DFT results

With DFT (r2SCAN), we obtain for NbRuIrCo in Pmmm (-1.6% biaxial strain in the (001) plane) a d_max from Nb to its first coordination shell of 2.704 Å and an ε_zz (z normal to the (001) plane) of 1.507 %.
Calculations on TaNb3As2P2 in Cm (-2.4% biaxial strain in the (001) plane) with DFT (r2SCAN) yield a d_max from Nb to its first coordination shell of 2.640 Å and an ε_zz (z normal to the (001) plane) of 2.152 %.
Calculations on VMoNbS6 in Cm (-2% biaxial strain in the (001) plane) with r2SCAN+D3(BJ) yield a d_max from Nb to its first coordination shell of 2.435 Å and an ε_zz (z normal to the (001) plane) of 0.747 %.
With DFT (r2SCAN), we obtain for NbMo2Si6 in C222 a d_max from Nb to its first coordination shell of 2.720 Å.
With DFT (r2SCAN), we obtain for NbW4Mo in C2/m (at 4 GPa) a d_max from Nb to its first coordination shell of 2.760 Å and a volume change of -1.349 %.